Q: What does hybrid DFT (HSE06) give for RhTaO₄ [P2/c]?
A: The formation energy is -2.1 eV atom⁻¹.

Q: What does optB88-vdW give for Y2Sc4InGaC2 [I4/mmm]?
A: The formation energy is -0.7 eV atom⁻¹.